Computed values

pristine Si0.5Ge0.5(100) with buckled dimers in a p(2×2) arrangement, surface Ge atom (bonded to 3 Si, and to Si of the adsorbate; 0.5 Å below the adsorbate-free surface's top heavy atom) beside reacted SiCl4 (split into Cl3Si (on Ge) and Cl (on Si)), 0.82 nm⁻² coverage
functional: HSE06 ΔSCF on r2SCAN+rVV10 geometries
remark: its lab check passed, but had no case like this; one random arrangement of the alloy; a 3p hole stands in for the 3d one; other products may be lower
Ge 3d5/2 core-level binding energy (CLBE, from the surface's pre-adsorption vacuum level, aligned to one measured peak): 34.18 eV
XPS chemical shift of Ge 3d5/2 from the substrate component: 0.24 eV

unpassivated germanium (100) in the p(2×2) tilted-dimer structure, surface Ge atom (bonded to 4 Ge, and to Zr of the adsorbate; 1.7 Å below the adsorbate-free surface's top heavy atom) beside the adsorbed product of the step ZrCl4 → ZrCl3* + Cl*, 0.78 nm⁻² coverage
functional: HSE06 ΔSCF on r2SCAN+rVV10 geometries
remark: its lab check passed, but had no case like this; a 3p hole stands in for the 3d one; the product may have lower forms
Ge 3d5/2 core-level binding energy (CLBE, from the surface's pre-adsorption vacuum level, aligned to one measured peak): 33.59 eV
XPS chemical shift of Ge 3d5/2 from the substrate component: -0.23 eV